{"compound": "tetragonal Cr8Co", "space_group": "I4/mmm", "method": "PBEsol+DMFT", "largest lasting moment of a d shell in the paramagnet [μB]": 0.768, "largest instantaneous moment of a d shell [μB]": 1.961, "mass enhancement of the quasiparticles": 1.601}
{"compound": "rhombohedral VCo3", "space_group": "R-3m", "method": "PBEsol+DMFT", "largest lasting moment of a d shell in the paramagnet [μB]": 0.247, "largest instantaneous moment of a d shell [μB]": 1.860, "mass enhancement of the quasiparticles": 1.501}
{"compound": "hexagonal Mn6Ge2P", "space_group": "P-62m", "system": "neutral Mn-on-Ge antisite defect, 27-atom host supercell", "method": "PBEsol+DMFT", "largest lasting moment of a d shell in the paramagnet [μB]": 3.241, "largest instantaneous moment of a d shell [μB]": 3.506}
{"compound": "delafossite PdCoO2", "space_group": "R-3m", "system": "Si replacing O, substituted fraction x = 1/14", "method": "PBEsol+DMFT", "largest lasting moment of a d shell in the paramagnet [μB]": 0.722, "largest instantaneous moment of a d shell [μB]": 1.560}
{"compound": "rhombohedral CaBi2RuO6", "space_group": "R3", "method": "PBEsol+DMFT", "largest lasting moment of a d shell in the paramagnet [μB]": 1.710, "largest instantaneous moment of a d shell [μB]": 2.050}
{"compound": "Ti8N4O", "space_group": "P-4m2", "system": "C substituting for N (site 2 of 3), 1 in 8", "method": "PBEsol+DMFT", "largest lasting moment of a d shell in the paramagnet [μB]": 0.165, "largest instantaneous moment of a d shell [μB]": 1.587}
{"compound": "rhombohedral Mg2VIn3S8", "space_group": "R-3m", "method": "PBEsol+DMFT", "largest lasting moment of a d shell in the paramagnet [μB]": 2.096, "largest instantaneous moment of a d shell [μB]": 2.397}
{"compound": "VMo2S4", "space_group": "P-1", "system": "Ti substituting for V, 1 in 4", "method": "PBEsol+DMFT", "largest lasting moment of a d shell in the paramagnet [μB]": 2.154, "largest instantaneous moment of a d shell [μB]": 2.581}
{"compound": "orthorhombic Ni5Al(010) surface", "space_group": "Pmmn", "system": "t_film = 11.1 Å", "method": "PBEsol+DMFT", "largest lasting moment of a d shell in the paramagnet [μB]": 0.414, "largest instantaneous moment of a d shell [μB]": 1.020, "mass enhancement of the quasiparticles": 2.089}
{"compound": "rhombohedral BaIrRhCu(11-20) surface", "space_group": "R3m", "system": "t_film = 6.5 Å", "method": "PBEsol+DMFT", "largest lasting moment of a d shell in the paramagnet [μB]": 0.172, "largest instantaneous moment of a d shell [μB]": 1.209, "mass enhancement of the quasiparticles": 1.076}
{"compound": "V5O12", "space_group": "P1", "method": "PBEsol+DMFT", "largest lasting moment of a d shell in the paramagnet [μB]": 0.855, "largest instantaneous moment of a d shell [μB]": 1.609}
{"compound": "cubic ScRhPtZn(110) surface", "space_group": "F-43m", "system": "t_film = 4.4 Å", "method": "PBEsol+DMFT", "largest lasting moment of a d shell in the paramagnet [μB]": 0.033, "largest instantaneous moment of a d shell [μB]": 1.106, "mass enhancement of the quasiparticles": 1.044}
{"compound": "tetragonal Co4Ni5(100) surface", "space_group": "I4/mmm", "system": "t_film = 3.7 Å", "method": "PBEsol+DMFT", "largest lasting moment of a d shell in the paramagnet [μB]": 1.490, "largest instantaneous moment of a d shell [μB]": 1.847, "mass enhancement of the quasiparticles": 3.720}
{"compound": "NbCrSi", "space_group": "P-62m", "method": "PBEsol+DMFT", "largest lasting moment of a d shell in the paramagnet [μB]": 0.285, "largest instantaneous moment of a d shell [μB]": 1.964, "mass enhancement of the quasiparticles": 1.294}
{"compound": "cubic Co3In7", "space_group": "Im-3m", "system": "neutral In-site vacancy (7-fold site), 40-atom host supercell", "method": "PBEsol+DMFT", "largest lasting moment of a d shell in the paramagnet [μB]": 0.975, "largest instantaneous moment of a d shell [μB]": 1.582}
{"compound": "tetragonal FeIn2Se4(101) surface", "space_group": "I-42m", "system": "t_film = 10.3 Å", "method": "PBEsol+DMFT", "largest lasting moment of a d shell in the paramagnet [μB]": 3.812, "largest instantaneous moment of a d shell [μB]": 3.851}